Computed values

When a Cl atom (in Cl3Hf; bonded to Hf, and to Si of the surface; one of 3 alike) of the adsorbed product of the step HfCl4 → HfCl3* + Cl* on bare (0001)-oriented β-Si₃N₄ surface (0.67 nm⁻² coverage) is calculated with r2SCAN on r2SCAN+rVV10 geometries (remark: the surface is metastable, as it has a lower form; the product may have lower forms), the Bader charge of Cl (ground state) is -0.73 e, the Bader charge of Cl (with the core hole, counting its charge) is -0.01 e, the adsorbate's gain of Bader electrons with the core hole (which overstates the charge transfer) is 0.29 and the range of the initial-state Cl 2p3/2 shifts over the like atoms (highest less lowest) is 0.15 eV.
When an O atom (bonded to 4 In at 2.22 to 2.31 Å) in amorphous In-Ga oxide (In:Ga = 3:1) (defect-free, quenched sample 1) is calculated with r2SCAN with semicore states (remark: such values missed their lab check; a learned potential made the glass), the quadrupole coupling C_Q of ¹⁷O is 1.39 MHz.
We ran r2SCAN meta-GGA on InAs [F4̄3m] (stretched along [100], otherwise unconstrained) and found that its stiffness of the softest long-wavelength acoustic wave (at 30% tensile strain) is 1.3 GPa.
We ran DFT-LDA on a 4-layer stack of GaSe in AbbA BccB CaaC AbbA stacking (site letters run upward through the stack, cations lowercase and anions uppercase) (remark: not checked against measurements; the LDA lacks long-range dispersion) and found that its interlayer binding energy (per interface) is 8.88 meV/Å².
We ran r2SCAN + SOC on antiperovskite La₃InN (r²SCAN geometry) (remark: without dispersion, so weakly bound layers or chains may lie too far apart) and found that its product ρλ of resistivity and mean free path (constant mean free path) is 24.9 ×10⁻¹⁶ Ω m².
We ran rev-vdW-DF2 on the reaction Ru(EtCp)(dmpd)* → Ru(cyclo[C(CHCH3)CHCHCHCH])(dmpd)* + H* on Ru(0001) precovered with 1.3 dmpd per nm² (1.59 nm² cell, dmpd: 2,4-dimethylpentadienyl) (remark: this method missed its lab check on clean surfaces' barriers; any barrier to entering the layer is left out) and found that its energy of the transition state relative to the gas-phase reactant is -0.64 eV.
We ran HSE06 hybrid DFT on a C_O center in rutile GeO₂ and found that its zero phonon line (hole capture at charge -1) is 2.12 eV, its relaxation energy (hole capture at charge -1) is 0.90 eV, its mean phonon energy (hole capture at charge -1) is 74 meV, its lower bound on the Huang Rhys factor (hole capture at charge -1) is 12.0, its classical barrier to nonradiative capture (hole capture at charge -1) is 0.42 eV and its emission peak if radiative (hole capture at charge -1) is 1.22 eV.
When the reaction Ti(N(CH3)2)2(NH3)(Cp)* → Ti(N(CH3)2)2(Cp)* + NH3* on N/Ti-terminated TiN(100) is calculated with r2SCAN+rVV10//rev-vdW-DF2 (remark: the same calculation in rev-vdW-DF2 missed its lab check), the activation barrier from the adsorbed reactant is 0.05 eV.
We ran r2SCAN meta-GGA on a Zn atom (neighbours O at 1.91, 1.95 and 2.06 Å; nearest metal Zn at 2.55 Å; 2.67 Å from the defect) with the most spin in its sphere at an O vacancy holding one H (charge 0; as H on metal; the missing O was bonded to 1 Ga and 2 Zn; nearest metals Ga at 1.6 Å, Zn at 2.1 Å, Zn at 2.9 Å, Zn at 3.1 Å and Zn at 3.5 Å) in a-Ga-Zn-O (cation ratio Ga:Zn = 1:5) (remark: a learned potential made the glass; this form is never the stable one in HSE06) and found that its net s spin on the atom (in its PAW sphere) is 0.073 electrons, its net p spin on the atom (in its PAW sphere) is 0.071 electrons and its net d spin on the atom (in its PAW sphere) is 0.000 electrons.
We ran GGA-PBEsol on erbium-doped Hf₀.₅Zr₀.₅O₂, monoclinic P21/c polymorph, 18.8% cation-site substitution, 4.69% of O sites vacant as compensation (zero pressure, one Hf₁₃Zr₁₃Er₆O₆₁ SQS) (remark: not checked against measurements; the polar phase is strongly distorted; a more distorted form of the stress-free polar phase is lower) and found that its energy relative to the polar Pca21 phase is -25.8 meV per formula unit.
We ran PBEsol at r2SCAN's lattice on Al on Si's site next to interstitial C in diamond cubic Si [Fd-3m] (charge 0, C2v symmetry) and found that its mean distance from C to 2 Si neighbours (for the defect's C, 64-site cell, one k-point) is 1.807 Å and its bond length Al-C (at the defect, 64-site cell, one k-point) is 1.890 Å.
When fragmentation of a free HfI molecule into Hf⁺ + I⁻ by inelastic electron scattering is calculated with ωB97M-V//ωB97X-D3(BJ) (remark: not checked against measurements; spin-contaminated; an atom's spin-orbit lowering may be too small), the thermochemical threshold energy at 0 K is 6.87 eV.
When a vacancy of Si next to interstitial H in zinc-blende SiGe [F-43m] (an ordered alloy, charge -2, spin 1/2, about Cs symmetry, nucleus: H with 1 Ge at 1.54 Å, part of the defect, 2.69 Å from the atom with the most spin) is calculated with r2SCAN on HSE06 geometries, the isotropic ¹H hyperfine coupling a is 0.03 MHz, the axial ¹H hyperfine coupling b (A∥ = a + 2b) is -1.68 MHz and the net spin on the atom (in its Voronoi cell) is 0.029 electrons.
When a Pdᵢ center in monoclinic ZrO₂ [P2₁/c] is calculated with HSE06 hybrid DFT (remark: a lower state may be missing; a charge may not be stable; this method missed its lab check on levels), the emission width at 300 K (hole capture at charge +1) is 0.74 eV.
When the gas-phase reaction AuMe(NMe3) → AuMe + NMe3 is calculated with a collision-limit estimate on CCSD(T)//PBE0-D3(BJ) (remark: not checked against measurements), the log10 of an upper bound on the high-pressure rate constant in s⁻¹ (200 °C) is 2.6, the log10 of an upper bound on the high-pressure rate constant in s⁻¹ (300 °C) is 5.2 and the log10 of an upper bound on the high-pressure rate constant in s⁻¹ (400 °C) is 7.0.
We ran binary-encounter-Bethe (BEB) theory on Hartree-Fock orbitals with an ωB97M-V threshold on gaseous MoCp(CO)(NO) (name: carbonyl(cyclopentadienyl)(nitrosyl)molybdenum) (remark: not checked against measurements; its ionization threshold is unsure; Hartree-Fock's electronic state may differ from DFT's) and found that its peak total electron-impact ionization cross section is 21.2 Å² and its electron energy at the peak of the ionization cross section is 79 eV.
We ran r2SCAN + T-matrix on a Sn_B center in cubic BP (net charge +1 e) (remark: not checked against measurements) and found that its resonant phonon-scattering frequency is 3.7 THz.
When gaseous MoO2Cl2 (10 Pa in 100 Pa of N2) is calculated with ωB97M(2)//PBE0-D3(BJ) (remark: not checked against measurements), the log10 of the equilibrium fraction of formula units that are monomers (100 °C) is 0.0, the log10 of the equilibrium fraction of formula units that are monomers (200 °C) is 0.0, the log10 of the equilibrium fraction of formula units that are monomers (300 °C) is 0.0 and the log10 of the equilibrium fraction of formula units that are monomers (400 °C) is 0.0.
We ran rev-vdW-DF2 on CH₃I(ads) on CoSi₂(111) with Si termination (remark: this method missed its lab check) and found that its adsorption energy (negative if bound) is -0.45 eV and its formation energy (against CH4(g), HI(g) and H2(g)) is 0.21 eV.
When an F atom (bonded to Cl; one of 2 alike) of intact adsorbed ClF3 on amorphous HfO₂ with 6.7 OH groups/nm² (0.84 nm⁻² coverage) is calculated with PBEsol ΔSCF on r2SCAN+rVV10 geometries (remark: its lab check passed, but had no case like this; one small patch, and a learned potential made the glass; at best metastable, as a reacted form is lower; less sure, as electrons probably drifted into a level that the hole pulls down), the core-level F 1s binding energy (from the vacuum level of the adsorbate-free surface, calibrated to one measured line) is 688.62 eV.
We ran rev-vdW-DF2 on the elementary step Al(N(CH₃)₂)2* + CoCl₂* → Al(N(CH₃)₂)2Cl* + CoCl* on CoAl(110) with mixed Al/Co termination (remark: this method puts whole depositions too far uphill; the program warned about an electronic state) and found that its reaction energy (each species adsorbed separately) is -0.56 eV.
When Pt/1H-MoSe₂ free-standing monolayer with one Se2 double vacancy, both Se atoms of a column removed (one Pt atom) is calculated with RPBE on r2SCAN+rVV10 geometries (remark: not checked against measurements; the top is a crossing of two electronic states; leaving the opening costs more), the barrier to pass through the sheet from where it lands is 1.70 eV.
When the etch step *Ga + *NH2 + HCl(g) → *Ga-Cl + NH3(g) (HCl turning NH2 into NH3; once the site has reacted with 2 HCl) on bare (101̄0) surface of GaN (in-plane cell area of 0.99 nm²) is calculated with rev-vdW-DF2//r2SCAN+rVV10 (remark: not checked against measurements), the reaction energy (from the separated reactants to the separated products) is 0.13 eV.
We ran LAK on r2SCAN geometries on diamond-structure Ge (Fd-3m) in which Bi replaces 0.463% of the atoms (N_Bi = 2.0×10²⁰ cm⁻³) (neutral dopants on a regular lattice, r2SCAN cell of the dopant-free crystal, SOC off, L valley used for the CBM) (remark: the same calculation in HSE06 missed its lab check) and found that its calculated change in the band gap (undoped host with as many electrons in jellium) is -0.003 eV.
When a Ga atom (bonded to 4 O at 1.81 to 1.98 Å) in amorphous mixed oxide of indium, gallium and zinc in the atomic proportions 1:1:4 (defect-free quenched configuration #2) is calculated with HSE06 on r2SCAN geometries (remark: such values missed their lab check; a learned potential made the glass; the sign means little, as η is near 1), the quadrupole coupling C_Q of ⁷¹Ga is -24.9 MHz.
When the reaction Ru(EtCp)2 → C14H17Ru* + H* (by C-H scission; Ru(EtCp)2 = bis(ethylcyclopentadienyl)ruthenium) at a full inhibitor layer of 3-hexyne (bound by hexyne → C6H9* + ½ H2; 3.3 per nm²) on clean (110) facet of Mo (1.54 nm² slab cell, gas phase at 10 Pa) is calculated with transition-state theory on optB88-vdW//r2SCAN+rVV10 (remark: not checked against measurements; an unconfirmed saddle; the inhibitors move aside, over an unknown barrier; with estimated vibrations), the Arrhenius activation energy of the reaction from the adsorbed state (250 °C) is 1.88 eV, the log10 of the rate constant of the reaction from the adsorbed state in s⁻¹ (250 °C) is -5.1, the log10 of the reverse rate constant in s⁻¹ (250 °C) is 3.3 and the log10 of the reaction probability per collision (250 °C) is -15.0.
We ran PBEsol ΔSCF on r2SCAN+rVV10 geometries on a C atom (in C11H24N3Zr; bonded to 3 H and N; C-N 1.47 Å; one of 4 alike) of reacted ZrCp(NMe2)3 (turned into C11H24N3Zr (with H from the slab, on O)) on amorphous SiO₂ with 4.1 OH groups/nm² (0.69 nm⁻² coverage) (remark: not checked against measurements; one small patch, and a learned potential made the glass; the surface is metastable, as it has a lower form; other products may be lower) and found that its core-level C 1s binding-energy shift (relative to C bonded to 3 H and N in gaseous ZrCp(NMe2)3) is -0.19 eV.
When gaseous GaMe(NHMe) (name: methyl(methylamido)gallium) is calculated with PBE0-D3(BJ)//ωB97X-D3(BJ) (remark: not checked against measurements), the vertical ionization energy is 7.35 eV, the adiabatic ionization energy is 6.17 eV, the vertical electron affinity is 0.65 eV, the adiabatic electron affinity is 1.12 eV and the anion vertical detachment energy is 1.42 eV.
We ran r2SCAN meta-GGA on an O atom (bonded to 4 In; 3.84 Å from the defect) at interstitial H (charge +1; as a hydroxyl; nearest metals In at 2.6 Å, Zn at 2.6 Å, In at 2.6 Å, Ga at 2.7 Å and Zn at 2.9 Å) in amorphous InGaZnO₄ cooled from the melt at 3 K/ps (remark: such values missed their lab check; a learned potential made the glass; includes a lasting rearrangement of the glass) and found that its quadrupole coupling C_Q of ¹⁷O is 1.46 MHz and its field-gradient asymmetry η is 0.35.
We ran scalar-relativistic LDA on an isolated Ca⁰–Cr⁰ atom pair (lowest state found, E(AB) − E(A) − E(B)) (remark: not checked against measurements) and found that its interaction energy (1.8 Å apart) is 1.282 eV, its interaction energy (2 Å apart) is 0.433 eV, its interaction energy (2.2 Å apart) is 0.081 eV, its interaction energy (2.4 Å apart) is -0.480 eV and its interaction energy (2.6 Å apart) is -0.826 eV.
When the gas-phase reaction Hf(N(CH3)2)4 + Si(OH)(NH2)3 → Hf(OSi(NH2)3)(N(CH3)2)3 + HN(CH3)2 (second reactant: a molecular model of a silanol on nitride; surface modeled: silicon nitride) is calculated with ωB97X-D3(BJ) (remark: the new group bends back onto the metal, which a surface may not allow), the Hf-O distance (new bond in the first product) is 2.04 Å, the Hf-O Mayer bond order (new bond in the first product) is 0.84 and the Hirshfeld charge on the Hf in the first product is 0.72 e.
When the surface reaction SiCl₂I₂* → SiCl₂I* + I* on the Si-terminated IrSi(011) surface (axes b < a < c) is calculated with harmonic transition-state theory on RPBE//rev-vdW-DF2 (remark: DFT didn't follow the whole path), the log10 of the backward rate constant in s⁻¹ (300 °C, per site at unit coverages) is -2.8 and the log10 of the reaction probability per collision from the gas (300 °C) is -9.0.